Calculated properties

Hf2Nb3MoC4 (P3m1)
functional: PBEsol
volumetric mass density: 9.674 g/cc
mean nearest-neighbour distance: 2.168 Å
lattice parameter a: 3.152 Å
c: 15.56 Å
mean first-shell distance at the Hf site: 2.267 Å

Mg4BeSe5 (I-4)
functional: HSE06
volumetric mass density: 3.448 g/cc
mean nearest-neighbour distance: 2.409 Å
lattice parameter a: 9.122 Å
c: 5.801 Å
mean distance d_avg of the 4 nearest atoms from the Mg site: 2.570 Å

Al8Cu3IrRu4 (Amm2)
functional: r2SCAN
volumetric mass density: 7.901 g/cc
mean nearest-neighbour distance: 2.539 Å
lattice parameter a: 3.019 Å
lattice constant b: 5.959 Å
c: 23.43 Å
mean distance d_avg of the 8 nearest atoms from the Ir site: 2.591 Å

Cu7Co2 (P-31m)
functional: PBEsol
volumetric mass density: 9.349 g/cc
mean nearest-neighbour distance: 2.489 Å
lattice parameter a: 4.312 Å
c: 6.206 Å
mean distance d_avg of the 12 nearest atoms from the Cu site: 2.505 Å

PtNiHf6 (Pm-3)
functional: r2SCAN
volumetric mass density: 14.36 g/cc
mean nearest-neighbour distance: 2.743 Å
lattice parameter a: 5.350 Å
mean distance d_avg of the 14 nearest atoms from the Hf site: 3.109 Å

NbTa4CrB6 (P2/m)
functional: r2SCAN
volumetric mass density: 11.17 g/cc
mean nearest-neighbour distance: 2.232 Å
lattice parameter a: 5.532 Å
lattice constant b: 3.203 Å
c: 7.834 Å
lattice parameter β (conventional cell): 90.16 degrees

GaZnCo2 (I4/mmm)
functional: PBEsol
volumetric mass density: 8.895 g/cc
mean nearest-neighbour distance: 2.471 Å
lattice parameter a: 3.496 Å
c: 15.46 Å
mean distance d_avg of the 12 nearest atoms from the Co site: 2.530 Å

Cd3Hg2S4Se (Imm2)
functional: r2SCAN
volumetric mass density: 7.394 g/cc
mean nearest-neighbour distance: 2.737 Å
lattice parameter a: 3.901 Å
lattice constant b: 5.553 Å
c: 19.61 Å
mean distance d_avg of the 6 nearest atoms from the Hg site: 2.780 Å